DFT results

crystal & space group & functional & atomic volume [A^3/atom] \\
\hline
Li2PbMnCl6 & R-3 & HSE06 & 24 \\
CaPd4Ge2 & P42/mnm & r2SCAN & 17 \\
K₂TeIBr₃ & #42 & PBEsol & 37 \\
Ho₂Fe₆BC₃ & #187 & PBEsol & 10 \\
CoPd₂Pt & #160 & PET-OMat-S (machine-learned potential) & 14 \\
TaV3O10 & P1 & CHGNet 0.3.0 (machine-learned potential) & 11 \\
CoPdHf3Si4 & Cm & r2SCAN & 16 \\
ScBiS3 & P21/m & PET-OMat-S (machine-learned potential) & 26 \\
Zr3Co2Ag & P4/mmm & EAM (force field) & 18 \\
TiCoAs & #62 & r2SCAN & 13 \\
NiPt₃Si₄ & #6 & r2SCAN & 14 \\
TbB₆ & #221 & PET-OMat-S (machine-learned potential) & 10 \\
CdPbS₂ & #12 & PBEsol & 23 \\
SrAuIn & #62 & PBEsol & 25 \\
Ta4Ag7PdCu4 & I4mm & r2SCAN & 16 \\
In₃Ga₂As₃Sb₂ & #44 & PET-MAD-S 1.6 (machine-learned potential) & 29 \\
HfSeH2 & R-3m & HSE06+D3 & 13 \\
Ba₄La₄SbAs₃ & #38 & r2SCAN+SOC & 35 \\
CaZn₂AlSn & #22 & MACE-MPA-0 (machine-learned potential) & 21 \\
VRhSb & #216 & r2SCAN & 18 \\
Sr₂P & #166 & MACE-MPA-0 (machine-learned potential) & 41 \\
HfSnS₄ & #74 & WC & 23 \\
Ca4SO3Cl4 & C2 & r2SCAN+D3(BJ) & 21 \\
Mg₂Cd₃S₄Se & #44 & r2SCAN & 25 \\